First-principles data

When the reaction [CH3O]* + Ru(tmm)(CO)3 → [CH3O]Ru(tmm)(CO)2* + CO (Ru(tmm)(CO)3 = tricarbonyl(trimethylenemethane)ruthenium) at a full inhibitor layer of trimethoxy(propyl)silane (bound by Si(nPr)(OMe)3 → SiC5H13O2* + CH3O*; 1.3 per nm²) on bare C54-phase TiSi2(001) (1.57 nm² cell) is calculated with rev-vdW-DF2//r²SCAN+rVV10 (remark: not checked against measurements; other bonds change too; the separated products may be too high; the slab has a lower form), the net reaction energy with reactants and products at infinite separation is 1.27 eV.
When the etch step *CoCl + *Cl → CoCl2(g) (the Co is an adatom, and takes Cl from the terrace) on Co(0001) with a terrace Cl coverage of 1.2 nm⁻² (0.84 nm² cell) is calculated with rev-vdW-DF2//r²SCAN+rVV10 (remark: not checked against measurements), the reaction energy excluding product desorption is 0.07 eV.
We ran r²SCAN+rVV10//rev-vdW-DF2 on the surface reaction CH3CNCH3_ads → CH3NCCH2_ads + H_ads on single-crystal Ru(10-11) (remark: not checked against measurements) and found that its reaction energy E_rxn, non-interacting separate adsorbates is -0.40 eV.
When the reaction Si-CH3 + HCl → Si-Cl + CH4 of one molecule with one Si-CH3 bond in carbon-doped oxide (SiCOH) with one CH3 for every three Si (amorphous Si30C10O55H30 model) (at one 1.83 Å bond picked as typical, with the attacked Si bonded to 3 O and 1 C, and the leaving C to 3 H and 1 Si at angles of 110°, 110° and 112° to the bond) is calculated with r²SCAN+rVV10 (remark: this method missed its lab check on reaction energies; the glass is a bond-switching model), the reaction energy (relative to the gas-phase molecule and pristine glass, by-product in the gas phase, negative if exothermic) is -0.99 eV.
When the reaction TaH* → Ta* + H* on N-terminated ε-TaN(10-11) is calculated with r²SCAN+rVV10//rev-vdW-DF2 (remark: this method puts whole depositions too far uphill), the reaction energy E_rxn, non-interacting separate adsorbates is 0.21 eV.
When the reaction N-H* + HfCp(NMe2)3 → N-Hf(C5H5)(NMe2)2* + HNMe2 (HfCp(NMe2)3 = (cyclopentadienyl)tris(dimethylamido)hafnium) at a full inhibitor layer of acetylacetone (enol) (bound by Hacac + NH2* → C5H7O2* + NH3; 3.4 per nm²), less one molecule per cell, on non-crystalline Si3N4 with 4.3 surface NH2 and 4.3 surface NH per square nanometer (1.16 nm² cell) is calculated with rev-vdW-DF2//r²SCAN+rVV10 (remark: not checked against measurements; its edge-sharing tetrahedra may be unusually reactive; one patch of a glass that a learned potential made; the slab has a lower form), the net reaction energy with reactants and products at infinite separation is 0.87 eV.
We ran r²SCAN+rVV10//rev-vdW-DF2 on the reaction AlH2(EtCp)* → AlH2* + (EtCp)* on Al/Ir-terminated IrAl(110) (remark: this method puts whole depositions too far uphill; a bond is so stretched that an adsorbate may be little more than its pieces; a pose with a barely broken bond is lower) and found that its reaction energy E_rxn, non-interacting separate adsorbates is -0.73 eV.
When Co/Si-terminated CoSi(100): SiH3OC(CH3)(CHC(CH3)(O))* -> SiH2OC(CH3)(CHC(CH3)(O))* + H* is calculated with optB88-vdW//rev-vdW-DF2 (remark: not checked against measurements; a lower, chelated state may have been missed), the reaction energy E_rxn, non-interacting separate adsorbates is -0.29 eV.